First-principles data

BaZrPd2Sb2 (P-3m1), (11-20) surface, 9.1 Å film; WC (remark: doubtful: it includes the strain energy of another functional's geometry); specific surface energy: 1.03 J/m²
MgBi2 (C2/m), (001) surface, 8.6 Å film; PBEsol; specific surface energy: 0.30 J/m²
cubic Ba2P (#227), (001) facet, 13.1-Å-thick slab; PBEsol; specific surface energy: 0.32 J/m²
NbW2Mo (Fm-3m), (110) surface, 6.7 Å film; r2SCAN; specific surface energy: 3.27 J/m²
orthorhombic SnMgSr (#62), (001) facet, 13.1-Å-thick slab; TM (remark: doubtful: it includes the strain energy of another functional's geometry); specific surface energy: 0.86 J/m²
orthorhombic Mo2WNb (#71), (100) facet, 9.5-Å-thick slab; PBEsol; specific surface energy: 3.77 J/m²
laurionite-type BaHOCl, (010) facet, 9.5-Å-thick slab; PET-OMAD-S (machine-learned potential); specific surface energy: 0.25 J/m²
CuGe (P63/mmc), (10-10) surface, 13.1 Å film; HSE06 (remark: doubtful: it includes the strain energy of another functional's geometry); specific surface energy: 0.94 J/m²
hexagonal ZnLaAsN (#186), (11-20) facet, 4.0-Å-thick slab; LDA (remark: doubtful: it includes the strain energy of another functional's geometry); specific surface energy: 0.89 J/m²
tetragonal Au3Pt (#139), (100) facet, 6.2-Å-thick slab; HSE06 (remark: doubtful: it includes the strain energy of another functional's geometry); specific surface energy: 1.25 J/m²
tetragonal Au3Ti2 (#129), (100) facet, 8.4-Å-thick slab; r2SCAN (remark: doubtful: it includes the strain energy of another functional's geometry); specific surface energy: 1.90 J/m²
cubic ZnAuPd2 (#225), (110) facet, 6.6-Å-thick slab; PBEsol; specific surface energy: 1.39 J/m²